Pd4ScBa2Sb3 [C222], La-for-Ba substitution (La_Ba), on 1 of 6 sublattice sites by r²SCAN+SOC → density of electronic states g(E) within roughly 0.4 eV on either side of the Fermi level 0.536 states/eV per atom
LaPo [Fm-3m], neutral Po self-interstitial (Po_i), 32-atom supercell by DFT-PBEsol → density of electronic states g(E) within roughly 0.4 eV on either side of the Fermi level 0.760 states/eV per atom
Si4C3Ge [Pmm2] by DFT-PBEsol → density of electronic states g(E) within roughly 0.4 eV on either side of the Fermi level 0.109 states/eV per atom
AgSn4 [Ccce] by DFT (LDA) → density of electronic states g(E) within roughly 0.4 eV on either side of the Fermi level 0.442 states/eV per atom
RuMoVTa [P4mm] by r²SCAN+SOC (remark: doubtful: the average over energy may be far from the value at the Fermi level itself, and can even change the other way) → density of electronic states g(E) within roughly 0.4 eV on either side of the Fermi level 0.530 states/eV per atom
L11 PtCu [R-3m], In substituting for Pt, 1 in 16 by DFT-PBEsol → density of electronic states g(E) within roughly 0.4 eV on either side of the Fermi level 0.504 states/eV per atom
In5AlGa6Zn4 [C2/m] by DFT-PBEsol → density of electronic states g(E) within roughly 0.4 eV on either side of the Fermi level 0.378 states/eV per atom
AgAlMo8Nb4Ti2 [C2/m] by MS-B86bl (remark: doubtful: the average over energy may be far from the value at the Fermi level itself, and can even change the other way) → density of electronic states g(E) within roughly 0.4 eV on either side of the Fermi level 0.970 states/eV per atom
D019 Co3Mo, In-for-Mo substitution (In_Mo), on 1 of 6 sublattice sites by r²SCAN+rVV10 → density of electronic states g(E) within roughly 0.4 eV on either side of the Fermi level 0.798 states/eV per atom, spin polarisation in the vicinity of the Fermi level -23.15 %, net magnetic moment of the simulation cell (spin only) 9.249 μB, maximum local spin moment 0.800 μB
IrCrHf2 [P4/mmm] by optPBE-vdW → density of electronic states g(E) within roughly 0.4 eV on either side of the Fermi level 0.820 states/eV per atom, spin polarisation in the vicinity of the Fermi level -39.00 %, maximum local spin moment 1.076 μB
Fe2NbTaB2 [Amm2], neutral B vacancy (V_B) (site 1 of 2), 30-atom supercell by v2-sregTM → density of electronic states g(E) within roughly 0.4 eV on either side of the Fermi level 0.482 states/eV per atom, spin polarisation in the vicinity of the Fermi level -9.69 %, net magnetic moment of the simulation cell (spin only) 19.46 μB, maximum local spin moment 2.300 μB
AlZn [P4/nmm] by optB88-vdW (remark: doubtful) → density of electronic states g(E) within roughly 0.4 eV on either side of the Fermi level 0.337 states/eV per atom
AlW5Ta6 [C2/m], Cr-for-W substitution (Cr_W) (site 3 of 3), on 1 of 10 sublattice sites by DFT-HSE06 → density of electronic states g(E) within roughly 0.4 eV on either side of the Fermi level 0.577 states/eV per atom
Cu2GeTe3 [Cc], Bi substituting for Ge, 1 in 6 by DFT-r2SCAN → density of electronic states g(E) within roughly 0.4 eV on either side of the Fermi level 0.275 states/eV per atom
La5SnGe2 [Fmmm], neutral Ge vacancy, 32-atom cell by DFT-HSE06 → density of electronic states g(E) within roughly 0.4 eV on either side of the Fermi level 0.952 states/eV per atom
W2VNb [F-43m] by DFT (LDA) → density of electronic states g(E) within roughly 0.4 eV on either side of the Fermi level 0.849 states/eV per atom